Calculated properties

* Zr$_2$TaGa (331) (Fm$\bar{3}$m): r2SCAN work function φ 3.79 eV
* MgZn$_2$O$_3$ (10$\bar{1}$0) (P6$_3$mc): r2SCAN (remark: on (10−10), nearest to O and Zn) r2SCAN E$_{act}$ for surface dissociation of H$_2$ (gas-phase initial state) 0.05 eV, energy barrier for H$_2$ dissociation from the molecularly adsorbed state (r²SCAN) 0.28 eV, H$_2$ dissociation TS energy (r2SCAN) 0.05 eV
* Mg$_4$CrO$_4$N (I4/mmm): r2SCAN+rVV10 magnetization M 0.00 μ_B/atom
* LiPt$_4$Sn$_7$ (P$\bar{4}$3m): r2SCAN magnetization M 0.00 μ_B/atom
* In$_2$WO$_4$ (110) (C2): r2SCAN+rVV10 surface energy 0.25 J m-2
* TaW$_4$ (I4/m): OFR2 ΔE$_f$ -0.08 eV atom⁻¹
* CuReO4 (Pnma): HSE06 calculated energy gap 1.83 eV
* CaNi2Si2 (I4/mmm), (105) surface, no spin: r2SCAN work function φ 3.58 eV
* Ba$_3$FeSi$_2$O$_8$ (11$\bar{1}$) (C2/m): r2SCAN surface energy 0.80 J m-2
* TaNb2Ge2C2 (P63/mmc): r2SCAN ΔE$_f$ -0.45 eV atom⁻¹
* CuGa$_2$AsSe$_2$ (I$\bar{4}$m2): HSE06 calculated smallest direct gap 0.89 eV, calculated band gap with SOC 0.81 eV
* BaZnOTe (P63mc), Cu on Zn's site: the study of a defect (r2SCAN, against HSE06's band edges) ΔH$_f$ of the defect at E$_F$ = E$_{VBM}$ + E$_g$/2 in its most favorable growth limit -0.01 eV